At the ωB97X-D3(BJ) level, gaseous WOCl4(C2H4)⁻ (doublet, anion of: tetrachloro(ethylene)oxotungsten) shows a C2H4-W-O angle of 180 degrees, a smallest Cl-W-Cl angle of 87 degrees, a largest Cl-W-Cl angle of 159 degrees, a smallest Cl-W-O angle of 101 degrees and a largest Cl-W-O angle of 104 degrees.